compound & symmetry & system & method & remark & result \\
\hline
Sr$_4$MgSe$_5$ & R-3m, #166 & - & PBEsol & - & static relative permittivity 13 \\
SrSc2ZrO6 & P-3m1 & - & r²SCAN & - & density 4.414 g/cm3; mean NN distance 2.081 angstrom; lattice constant a 3.607 angstrom; unit cell dimension c 12.18 angstrom; mean bond length between the Zr site and its 8 nearest neighbours 2.241 angstrom \\
HgPbF$_6$ & R-3, #148 & - & AM05 & without LO-TO splitting & highest optical phonon frequency at Γ 494 cm^-1 \\
CdCuAg$_4$ & C2/m, #12 & - & r2SCAN+SOC & - & volume per atom 17 Å³/atom \\
Nb$_6$Cd$_3$Ag & Amm2, #38 & - & HSE06 & - & density of states N(E) averaged over approximately E$_F$ ± 0.4 eV 0.442 states/eV per atom \\
Sc$_2$CF$_2$ & R-3m, #166 & biaxial ε$_∥$ = +1.5%, (0001) plane & PET-MAD-S 1.6+D3(BJ) (machine-learned potential) & without LO-TO splitting & highest optical phonon frequency at Γ 663 cm^-1 \\
MgCd$_2$WO$_6$ & R3, #146 & sheared by +1.5% between the [0001] and [11-20] axes & DD-r2SCANH+SOC & - & calculated energy gap 4.6 eV \\
Co$_2$Sn$_3$Pb & Fmm2, #42 & 6 GPa & r2SCAN+SOC & - & density of states N(E) averaged over approximately E$_F$ ± 0.2 eV 0.455 states/eV per atom \\
CoBiS & Pmn21 & - & PET-OMat-S (machine-learned potential) & - & ΔH$_f$ -0.2 eV per atom \\
BaYNO & P4/mmm, #123 & - & B1WC & doubtful & calculated energy gap 0.8 eV \\
MoSi2-type Au2Al & I4/mmm & +1% biaxial strain in the (001) plane & PBEsol & without LO-TO splitting & highest optical phonon frequency at Γ 193 cm^-1 \\
ZrAs2O6F2 & P-3m1 & at 2 GPa & HSE06+D3 & - & calculated direct band gap 5.787 eV \\